Computed values

LDA gives RuCo2GeSi2 in P4mm (remark: doubtful: it includes the strain energy of another functional's geometry) a formation enthalpy of -0.40 eV/atom.
PBEsol+D3 predicts that InAlB2P4 in Pmm2 (remark: doubtful: it includes the strain energy of another functional's geometry) has a formation enthalpy of -0.12 eV/atom.
PET-OMat-S (machine-learned potential) predicts that Cu3AsS4 in P-43m has a formation enthalpy of -0.20 eV/atom. Measurements on Cu3AsS4 (enargite, Pmn21) find a formation enthalpy of -179 kJ/mol (298.15 K).
RPA@r2SCAN gives half-Heusler TaCoSn in F-43m a formation enthalpy of -0.31 eV/atom.
optB86b-vdW gives TiGeTe4 in P21212 (remark: doubtful: it includes the strain energy of another functional's geometry) a formation enthalpy of -0.28 eV/atom.
r²SCAN predicts that La2Cu2GeSn in P-6m2 has a formation enthalpy of -0.69 eV/atom.
r²SCAN gives PdCuAl2 in P4/mmm a formation enthalpy of -0.57 eV/atom.
PBEsol gives PbSbO2Cl in Cmcm a formation enthalpy of -1.35 eV/atom.
LDA predicts that Sr4As2O in I4mm (remark: doubtful: it includes the strain energy of another functional's geometry) has a formation enthalpy of -1.76 eV/atom.
HSE06 predicts that HfW2NbSi4 in Pm (remark: doubtful: it includes the strain energy of another functional's geometry) has a formation enthalpy of -0.38 eV/atom.
PBEsol predicts that Cs2KPdCl5F in Cm has a formation enthalpy of -1.57 eV/atom.
PBEsol predicts that nickel orthovanadate in P-1 has a formation enthalpy of -1.58 eV/atom.